| compound | case | functional | remark | specific resistance added to the clean boundary's [fΩ m²] | specific resistance [fΩ m²] | mean electron reflection probability [%] | Landauer conductance per area [×10¹⁵ S/m²] |
|---|---|---|---|---|---|---|---|
| Al on the Ni site at the (111) twin boundary in MnP-type NiSi | boundary loaded with 0.88 solute atoms per nm² | PBEsol + Landauer transport | the same calculation in r2SCAN missed its lab check on pure metals' clean boundaries; may not be converged | -0.040 | 1.43 | 47.1 | 0.3290 |
| N-decorated Σ9 (114)[1$\bar{1}$0] symmetric tilt grain boundary in fcc Rh | interstitial, 3.26 solute atoms/nm² | LAK + Landauer transport | the same calculation in r2SCAN missed its lab check on pure metals' clean boundaries; may not be converged | 0.154 | 0.554 | 57.0 | 1.029 |
| H at the Σ3 (112)[1$\bar{1}$0] symmetric tilt grain boundary (coherent twin) in bcc W | interstitial, 1.36 solute atoms/nm² | LAK + Landauer transport | the same calculation in r2SCAN missed its lab check on pure metals' clean boundaries; may not be converged | -0.020 | 1.09 | 44.3 | 0.4075 |
| Σ3 (112)[1$\bar{1}$0] symmetric tilt grain boundary in fluorite CoSi$_{2}$ with Cu at the Co site | boundary loaded with 0.96 solute atoms per nm² | PBEsol + Landauer transport | the same calculation in r2SCAN missed its lab check on pure metals' clean boundaries; may not be converged | -0.010 | 1.59 | 56.5 | 0.3556 |
| Mg on the Al site at the Σ3 (111)[1$\bar{1}$0] symmetric tilt grain boundary of CsCl-type RuAl | boundary loaded with 3.24 solute atoms per nm² | r2SCAN + Landauer transport | this method missed its lab check on pure metals' clean boundaries; may not be converged | -0.22 | 1.28 | 64.0 | 0.4997 |
| Ni-doped Σ7 (321)[$\bar{1}$11] symmetric tilt grain boundary of bcc Mo | solute in place of Mo, solute density per area 1.08 nm⁻² | r2SCAN + Landauer transport | this method missed its lab check on pure metals' clean boundaries; may not be converged | 0.084 | 0.850 | 50.3 | 0.5921 |
| Co at the Σ3 (111)[1-10] symmetric tilt grain boundary (coherent twin) in fcc Ir | substituting for Ir, 3.12 solute atoms per nm² | PBEsol + Landauer transport | the same calculation in r2SCAN missed its lab check on pure metals' clean boundaries; what a magnetic solute adds depends strongly on the functional; may not be converged | 0.0987 | 0.195 | 27.2 | 1.394 |
| θ-CuAl$_{2}$ symmetric tilt grain boundary (112)[1$\bar{1}$0] with substitutional Ni on Cu sites | boundary loaded with 1.21 solute atoms per nm² | r2SCAN + Landauer transport | this method missed its lab check on pure metals' clean boundaries; may include another fault beside the boundary; a lower structure may exist; may not be converged | 0.016 | 0.604 | 37.5 | 0.6211 |
| Zn impurity at the Σ27 (115)/[1$\bar{1}$0] symmetric tilt grain boundary in fcc Cu | solute in place of Cu, solute density per area 3.01 nm⁻² | PBEsol + Landauer transport | the same calculation in r2SCAN missed its lab check on pure metals' clean boundaries; may depend on the cell's size; may not be converged; the boundary changed form in its last relaxation | 0.014 | 0.135 | 13.3 | 0.9824 |
| F at the (10$\bar{1}$3)[1$\bar{2}$10] symmetric tilt grain boundary in hcp Ru | solute in place of Ru, solute density per area 2.25 nm⁻² | r2SCAN + Landauer transport | this method missed its lab check on pure metals' clean boundaries; may not be converged | 0.173 | 0.491 | 46.3 | 0.9430 |
| substitutional Ti on the Al site at the Σ7(321)[$\bar{1}$11] symmetric tilt grain boundary in CsCl-type NiAl | boundary loaded with 1.09 solute atoms per nm² | LAK + Landauer transport | the same calculation in r2SCAN missed its lab check on pure metals' clean boundaries; may not be converged | 0.155 | 0.945 | 49.6 | 0.5251 |
| Ta on the Si sublattice at the (113) twin in C54 TiSi$_{2}$ | coverage of 2.79 solute atoms per nm², with c the longest axis and a the shortest | LAK + Landauer transport | the same calculation in r2SCAN missed its lab check on pure metals' clean boundaries; may not be converged | 0.11 | 1.77 | 51.6 | 0.2920 |
| Ti substituting for Sc at the Σ3 (112)[1$\bar{1}$0] symmetric tilt grain boundary of L1₂ Al$_{3}$Sc | boundary loaded with 1.22 solute atoms per nm² | PBEsol + Landauer transport | the same calculation in r2SCAN missed its lab check on pure metals' clean boundaries; may not be converged | 0.040 | 1.77 | 50.0 | 0.2822 |